Calculations on a foreign Sn atom on the (111) crystal face of Co (space group Fm-3m) (unreconstructed stepped (332) surface, 11.3 Å wide terraces, close-packed B steps with triangular microfacets, decorated with one Sn adatom every 7.3 Å along the edge) with r2SCAN+rVV10 on rescaled PBEsol geometries yield a μ(Sn) of 0.1 Bohr magnetons.